Calculated properties

When RbOsOBr4 (C2/m) is calculated with r²SCAN+rVV10, the net spin moment is 0.00 Bohr magnetons per atom.
When TmFe2O4 (C2/m) is calculated with r²SCAN+U, the average volume per atom is 12.3 Å3/atom.
We ran r2SCAN on strontium scandium tantalum sulfide (Sr2ScTaS6) (#14) and found that its m* of holes at 13° from the c-axis is 0.56 m_0, its mh* (13° from a*) is 0.72 m_0 and its b-axis hole mass mh,b is 0.80 m_0.
When the Nb-Ir-Au compound Nb6IrAu (#200) is calculated with r2SCAN, the CIE L* is 85, the CIELAB a* is 1, the b* coordinate in CIELAB colour space is -1 and the colour coordinate C* (CIELAB) is 1.